Computed values

Q: What does r²SCAN give for Nb$_4$Si (P4$_2$/mmc)?
A: The theoretical band gap is 0.00 eV.

Task: estimate the r2SCAN+rVV10 result for Co$_3$Sn$_3$As$_4$ (P2$_1$/c).
Answer: magnetic moment 0.00 μB per atom

Q: What does r2SCAN+DMFT at 600 K with a fixed double counting, paramagnetic give for LiV$_2$Co$_2$Pd$_7$ (P4/mmm) (double counting: fixed, bands: r2scan, kelvin: 600)?
A: The paramagnet's gap by DMFT is 0.0 eV and the paramagnet's largest lasting local moment along one axis by DMFT is 0.59 μB.

Task: estimate the r²SCAN result for MnTiN$_2$ (P3m1).
Answer: density 5.11 g/cm³, energy above competing phases 45 meV/atom and cohesive energy 5.60 eV/atom

Q: What does r2SCAN+U+rVV10 give for LaVF$_7$ (P2$_1$2$_1$2$_1$)?
A: The density is 3.97 g/cm³ and the energy above competing phases is 13 meV/atom.

Task: estimate the r²SCAN result for NiTi5P2S4 (Pmma) (remark: the magnetic order is undecided).
Answer: largest atomic moment 0.38 μB, magnetisation 0.04 T and size of the spin polarisation at Fermi level 30 %

Q: What does r2SCAN+rVV10 give for Sr2SnI3 (P-3m1)?
A: The mass that the first step gives off as I is 18.8 %.

Task: estimate the PET-MAD, on structures that it relaxed and DFT didn't result for TaRu$_{16}$Si$_{15}$(110) surface (Fm$\bar{3}$m) (remark: on the RuSi side of (110), next to Ru).
Answer: barrier to splitting adsorbed H2 by a learned potential, which relaxed the structures 0.10 eV, transition-state energy for splitting H2 by a learned potential, which relaxed the structures -0.39 eV and energy of H2's fragments side by side by a learned potential, which relaxed the structures -0.41 eV